Calculated properties

We ran PBEsol on HSE06 geometries on Sn_La in hexagonal lanthanum oxide (P-3m1) (q = 0, S = 1/2, approximately C_3v symmetry) (remark: this charge is never the stable one) and found that its net spin on all the La atoms is 0.07 electrons, its net spin on all the O atoms is 0.54 electrons and its net spin on all the Sn atoms is 0.39 electrons. When a C atom (in C6H17HfN2O; bonded to 2 H, N and C; 1.1 Å below the adsorbate-free surface's top heavy atom) of the adsorbed product of the step O-Hf(NEtMe)3* + H2O → O-Hf(NEtMe)2(OH)* + HNEtMe (earlier: Hf(NEtMe)4 binds at O-H and loses NEtMe as HNEtMe) on amorphous HfO2 surface at a coverage of 6.7 OH per nm² (adsorption density 0.84 nm⁻²) is calculated with HSE06 ΔSCF on r²SCAN+rVV10 geometries (remark: not checked against measurements; one small patch, and a learned potential made the glass; the product may have lower forms), the core-level C 1s binding-energy shift (relative to C bonded to 2 H, N and C in gaseous Hf(NEtMe)4) is -1.17 eV. We ran rev-vdW-DF2 on solid Zr(iPr-amd)2Cl2 (8 formula units per primitive cell of the P21/c molecular crystal) and found that its density is 1.399 g/cm³ and its lattice constant along the unique axis is 30.635 Å. We ran harmonic transition-state theory on r²SCAN+rVV10//rev-vdW-DF2 on CN_ad → C_ad + N_ad on Ni/Si-terminated NiSi(111) (remark: the same calculation in rev-vdW-DF2 missed its lab check on barriers) and found that its log10 of the forward rate constant in s⁻¹ (200 °C) is -3.4 and its log10 of the forward rate constant in s⁻¹ (300 °C) is -0.5. When an In atom (bonded to 6 O; 2.85 Å from the defect) at interstitial H (charge -1; as a hydroxyl; nearest metals Ga at 2.3 Å, Zn at 2.6 Å, In at 2.7 Å, Ga at 2.8 Å and In at 2.8 Å) in amorphous In-Ga-Zn oxide (In:Ga:Zn = 3:1:2) is calculated with r2SCAN meta-GGA (remark: such values missed their lab check, which had only other elements; a learned potential made the glass; it may ionize in a larger cell; metals trap two of the electrons, and in HSE06 such forms are almost never as stable as charge +1), the quadrupole coupling C_Q of ¹¹⁵In is -115 MHz and the field-gradient asymmetry η is 0.13. We ran rev-vdW-DF2 on the step TiF4* + H* → TiF3* + HF* on the C54 TiSi2(131) surface terminated by Si/Ti (setting a < b < c) (remark: the saddle is only one stage's, and another may be higher; DFT didn't follow the whole path) and found that its Ti-F distance in the transition state (breaking bond) is 3.39 Å, its F-H distance in the transition state (forming bond) is 0.94 Å, its magnitude of the transition state's imaginary frequency (rigid slab) is 47 cm-1, its net Bader charge on the adsorbate in the transition state is -0.31 e and its zero-point correction to the forward barrier is 0.05 eV. We ran ωB97M-V//ωB97X-D3(BJ) on gaseous Cu(nacnac)(C2H4) (name: (N,N'-dimethyl-2,4-pentanediiminato)(ethylene)copper) and found that its change in the cation's energy on relaxing from the neutral's geometry is -0.11 eV. We ran r²SCAN+rVV10//rev-vdW-DF2 on the reaction AlCl3* → AlCl2* + Cl* on Al/Ni-terminated NiAl(110) precovered with 2.4 dmap per nm² (1.64 nm² cell, dmap: 1-dimethylamino-2-propoxide) (remark: the same calculation in rev-vdW-DF2 missed its lab check on clean surfaces' barriers; the layer has a lower arrangement that the search missed; the saddle has no imaginary mode on a rigid slab; the layer rearranges into a higher form than its reference, and a lower one may exist) and found that its activation barrier from the adsorbed reactant is 0.07 eV. When one Br atom on unsupported pristine monolayer WSe2 in the 1H phase (at the penetration transition state) is calculated with RPBE-D3(0) on r²SCAN+rVV10 geometries (remark: bonds of the sheet break open; new bonds form within the sheet), the net spin moment is 1 μB, the size of the largest atomic moment that opposes the main one (in its PAW sphere) is 0.24 μB and the size of the largest atomic moment (in its PAW sphere) is 0.24 μB. We ran rev-vdW-DF2//r²SCAN+rVV10 on the removal of one surface atom as ZrCl(g) on initially bare ZrN(100), after adsorbing 9.5 Cl per nm² (0.84 nm² cell) (remark: not checked against measurements; an upper bound) and found that its removal energy (at the easiest site found, with any ligands taken from the surface) is 8.15 eV. We ran RPBE//rev-vdW-DF2 on Rh(C2H4)2Cp adsorbed on Rh(111) precovered with 7.6 CO per nm² (1.57 nm² cell) (remark: the same calculation in rev-vdW-DF2 missed its lab check on clean surfaces) and found that its formation energy (against Rh(C2H4)2Cp(g)) is 0.41 eV and its change in adsorption energy from the clean surface (positive if weaker) is 0.14 eV. We ran HSE06-D3(BJ)//r²SCAN+rVV10 on the etch step *TiF + *O + HF(g) + H2O(g) → *TiF-F + *O-H + H2O(g) (HF splitting its H-F bond over TiF and O, with H2O as the proton's relay) on fluorinated rutile TiO2(110), with 5.2 terminal F and 5.2 bridging F per nm² (1.15 nm² cell) (remark: not checked against measurements; sensitive to the slab's thickness; the product is barely a minimum; the surface is metastable, as it has a lower form) and found that its reaction energy (from the separated reactants to the adsorbed products, before desorption) is 0.29 eV.